Simulation summary

HSE06 hybrid DFT gives tetragonal BeGeMgO₄ (I-4, tetragonal) a calculated least direct gap of 5.95 eV and a calculated band gap with spin-orbit coupling of 5.83 eV.

r2SCAN meta-GGA predicts that trigonal Ag₂AlMgZn (P3m1, trigonal) has an energy of formation of -0.06 eV per atom.

r2SCAN meta-GGA gives tetragonal ClPZn₂ (I-42d, tetragonal) an electron mass (in the ab plane) of 0.22 m_e and an electron mass (along c) of 0.24 m_e.

r2SCAN+rVV10 predicts that rhombohedral As₂EuPa (R-3m, rhombohedral) has an electrons per atom (filled shells, As 4s) of 1.4, a band centre from the Fermi level (filled shells, As 4s) of -10.65 eV, an electrons per atom (filled shells, As 4p) of 3.5 and a band centre from the Fermi level (filled shells, As 4p) of -2.71 eV.